When planar-constrained hexagonal h-Al0.75Sc0.25N doped with Si on 6.25% of cation sites and charge-balanced by 2.08% cation vacancies (pinned to the wurtzite polymorph's (0001) surface mesh, biaxial in-plane strain of +3%, cation disorder from a single Al32Sc12Si3N48 SQS) is calculated with HSE06 on r2SCAN+rVV10 geometries (remark: not checked against measurements), the energy relative to the wurtzite film is 121.0 meV per formula unit.
When the first intermediate in the aqueous cleavage of the Si-N bond of Si(OSiH3)2(NH2)-NHSiH3 (a cluster model of silicon oxynitride) by HF2⁻ with NH4⁺ (3 further explicit waters, etchant at 1 mol/L, its parts already together, associative path; at this point: adduct) is calculated with ωB97M-V/SMD//B3LYP-D4, the Si-N WBO (bond to leaving group) is 0.76, the intrinsic atomic orbital partial charge on the central silicon atom is 1.83 e, the net atomic charge of the leaving N from IAO population analysis is -1.18 e and the Wiberg bond order of the new Si–F bond is 0.46.
When a surface Ru atom (bonded to H and 9 Ru, and to Ru of the adsorbate; 1.2 Å below the adsorbate-free surface's top heavy atom) beside intact adsorbed (benzene)(1,3-cyclohexadiene)ruthenium on Ru(0001), with a quarter layer of O in hcp hollows (2×2) (coverage 0.99 per nm²) is calculated with PBEsol ΔSCF on r2SCAN+rVV10 geometries (remark: its lab check passed, but had no case like this; partly dissociated, with a bond stretched by over 18%; at best metastable, as a reacted form is lower), the binding energy of the Ru 3d5/2 photoemission line (zero at the Fermi level, calibrated using one measured line) is 279.56 eV and the ΔE_B(Ru 3d5/2) relative to the substrate line is -0.44 eV.
We ran HSE06 on r2SCAN geometries on an O atom (bonded to 2 Ga and 1 Zn; to 3 Ga and 1 Zn without the defect; 2.88 Å from the defect) at an O vacancy holding one H (charge -1; as H on metal; the missing O was bonded to 3 Ga; nearest metals Ga at 1.6 Å, Ga at 2.1 Å, Ga at 2.2 Å, Zn at 3.2 Å and Ga at 3.6 Å) in gallium zinc oxide (amorphous, 5 Ga per 1 Zn) (remark: such values missed their lab check; a learned potential made the glass; metals trap two of the electrons) and found that its oxygen-17 quadrupolar coupling C_Q is 5.66 MHz.
When a Cl_Si center in diamond cubic Si (charge 0, spin 1/2, about C1 symmetry, nucleus: Si with 4 Si at 2.35 to 2.36 Å, 3.63 Å from the atom with the most spin) is calculated with HSE (remark: may be spin-contaminated; the isotropic part lacks core polarization), the ²⁹Si a_iso is -42.8 MHz and the axial component b of the ²⁹Si hyperfine tensor (A∥ = a + 2b) is -3.42 MHz.
We ran r²SCAN on an In atom (neighbours O at 2.06, 2.10, 2.14, 2.24 and 2.27 Å; nearest metal Zn at 3.22 Å; 2.65 Å from the defect) at interstitial H (charge +1; as a hydroxyl; nearest metals In at 2.5 Å, Ga at 2.6 Å, In at 2.7 Å, In at 2.7 Å and In at 2.7 Å) in amorphous oxide with a metal composition of In:Ga:Zn = 3:1:1 (remark: such values missed their lab check, which had only other elements; a learned potential made the glass) and found that its ¹¹⁵In quadrupole coupling C_Q (eQV_zz/h) is -196 MHz and its η (EFG) is 0.21.
We ran PBEsol ΔSCF on r2SCAN geometries on a S_As center in zinc-blende AlAs [No. 216] (charge +1, atom: As with 4 Al at 2.44 to 2.48 Å, 4.0 Å from the defect) (remark: such values missed their lab check; one k-point can split like atoms by about 0.3 eV) and found that its As 3d core-electron binding energy shift (ΔCEBE) relative to the pristine lattice is 0.34 eV.
We ran detailed balance with unit sticking on optB88-vdW//rev-vdW-DF2 on NO on Si-terminated HfSi(210) (b < c < a setting) (remark: the same calculation in rev-vdW-DF2 missed its lab check on binding energies) and found that its common logarithm of the desorption rate coefficient k_des in s⁻¹ at 200 °C is -18.3, its common logarithm of the desorption rate coefficient k_des in s⁻¹ at 300 °C is -12.2 and its common logarithm of the desorption rate coefficient k_des in s⁻¹ at 400 °C is -7.8.
We ran r2SCAN+rVV10 on polar orthorhombic (Pca21) HfO2 with Ba on 6.25% of the cation sites and Nb on 12.5% of the cation sites (stress-free, one quasi-random Hf26Nb4Ba2O64 cell, lowest unconstrained path found for polarization reversal in 32 formula units) (remark: not checked against measurements; the saddle is unconfirmed) and found that its polarisation switching barrier is 22.7 meV per formula unit.
When the (Y_Zr + Ga_Hf) complex in ordered Hf0.5Zr0.5O2 [No. 7] (polar orthorhombic phase, Hf and Zr in alternate (001) planes, charge -1, spin 1/2, about C1 symmetry, nucleus: O with 2 Hf at 2.03 to 2.23 Å and 1 Zr at 2.18 Å, 2.51 Å from the atom with the most spin) is calculated with r2SCAN on HSE06 geometries (remark: this charge is never the stable one; the sign means little, as η is near 1), the e²qQ/h for ¹⁷O is 1.90 MHz.
We ran r²SCAN on a Ga atom (bonded to 5 O; 2.95 Å from the defect) at an O vacancy holding two H (charge +2; as one H on metal and a hydroxyl; the missing O was bonded to 1 In and 2 Ga; nearest metals Ga at 1.8 Å, Ga at 1.9 Å, In at 2.5 Å, Ga at 3.2 Å and Ga at 3.6 Å) in indium gallium oxide (amorphous, 1 In per 5 Ga) (remark: such values missed their lab check; a learned potential made the glass) and found that its ⁷¹Ga quadrupole coupling constant (C_Q) is -5.2 MHz and its η (EFG) is 0.44.
When interstitial H in amorphous In-Mg-O with an In/Mg atomic ratio of 5/1 (average over sites, Fermi energy at the conduction band bottom, with respect to ½H2) is calculated with r²SCAN (remark: a learned potential made the glass; not checked against measurements; some of its traps are shallow in r2SCAN, and may ionise in a larger cell), the E_f (q = -1) is 1.14 eV.